A (0001)-oriented surface of Co3Ga [P6_3/mmc] (4.0 Å film) was studied in DFT-PBEsol, where its average nearest-neighbor distance equals 2.399 Å, its distance between the top and bottom atomic planes of the slab equals 2.498 Å and its minimum distance between any two atoms equals 2.357 Å.
A (001)-oriented surface of MoOSe [P2_13] (11.1 Å film) was studied in DFT-PBEsol (remark: doubtful: the cells may differ in a second way, such as a distortion that only some of them made, so their differences needn't come from the stated change), where its average nearest-neighbor distance equals 2.107 Å, its distance between the top and bottom atomic planes of the slab equals 10.25 Å and its minimum distance between any two atoms equals 1.835 Å.
The (11-20) surface of MnMoN2 [P63/mmc] (4.2 Å film) was studied in DFT (LDA), where its average nearest-neighbor distance equals 1.927 Å, its distance between the top and bottom atomic planes of the slab equals 2.605 Å and its minimum distance between any two atoms equals 1.876 Å.
The (010) surface of PtZnGa2Al2 [R3m] (6.3 Å film) was studied in DFT-PBEsol, where its average nearest-neighbor distance equals 2.534 Å, its distance between the top and bottom atomic planes of the slab equals 4.455 Å and its minimum distance between any two atoms equals 2.477 Å.
Within DFT-PBEsol, a (111)-oriented surface of fluorite-type NiSi2 (15.6 Å film) is found to have an average nearest-neighbor distance of 2.315 Å, a distance between the top and bottom atomic planes of the slab of 13.78 Å and a minimum distance between any two atoms of 2.292 Å.
A (110)-oriented surface of L10 CoPt (9.4 Å film) was studied in DFT-PBEsol, where its average nearest-neighbor distance equals 2.573 Å, its distance between the top and bottom atomic planes of the slab equals 7.486 Å and its minimum distance between any two atoms equals 2.548 Å.
A (10-10)-oriented surface of K2HgAs [P6_3/mmc] (9.0 Å film) was studied in DFT-PBEsol, where its average nearest-neighbor distance equals 3.090 Å, its distance between the top and bottom atomic planes of the slab equals 7.696 Å and its minimum distance between any two atoms equals 2.782 Å.
A two-dimensional structure of WMoS2Te2 [Pm] (2 layers) was studied in PBE+D3(BJ), where its average nearest-neighbor distance equals 2.529 Å, its thickness between the outermost atoms equals 9.930 Å and its mean interlayer spacing ⟨d⟩ equals 6.466 Å.
Within PBE+D3(BJ), a two-dimensional structure of Bi2Sb2Te5Se [Cm] (2 layers) is found to have an average nearest-neighbor distance of 2.994 Å, a thickness between the outermost atoms of 17.59 Å and a mean interlayer spacing ⟨d⟩ of 10.04 Å.
Within DFT-PBEsol, a (100)-oriented surface of Bi2Se3 [Pnma] (17.5 Å film) is found to have an average nearest-neighbor distance of 2.781 Å, a distance between the top and bottom atomic planes of the slab of 17.14 Å and a minimum distance between any two atoms of 2.680 Å.
Within PBE+D3(BJ), a two-dimensional structure of In2GaSe3 [Cm] (1 layer) is found to have an average nearest-neighbor distance of 2.562 Å, a thickness between the outermost atoms of 5.385 Å, an a of 3.929 Å and a lattice parameter b of 20.44 Å.
A (001)-oriented surface of CrB-type NiB (6.0 Å film) was studied in DFT-PBE, where its average nearest-neighbor distance equals 1.929 Å, its distance between the top and bottom atomic planes of the slab equals 4.342 Å and its minimum distance between any two atoms equals 1.780 Å.
Within PBE+D3(BJ), a two-dimensional structure of TlGaSeTe [R3m] (2 layers) is found to have an average nearest-neighbor distance of 2.663 Å, a thickness between the outermost atoms of 13.56 Å and a mean interlayer spacing ⟨d⟩ of 8.245 Å.
A (111)-oriented surface of face-centered cubic Ru (13.2 Å film) was studied in DFT-PBE, where its average nearest-neighbor distance equals 2.639 Å, its distance between the top and bottom atomic planes of the slab equals 10.83 Å and its minimum distance between any two atoms equals 2.611 Å.
The (010) surface of Pb4SSeTe2 [C2/m] (8.8 Å film) was studied in DFT-PBEsol, where its average nearest-neighbor distance equals 2.858 Å, its distance between the top and bottom atomic planes of the slab equals 6.870 Å and its minimum distance between any two atoms equals 2.735 Å.
A two-dimensional structure of SnPtSe4 [C2/m] (2 layers) was studied in PBE+D3(BJ), where its average nearest-neighbor distance equals 2.560 Å, its thickness between the outermost atoms equals 8.540 Å and its mean interlayer spacing ⟨d⟩ equals 5.500 Å.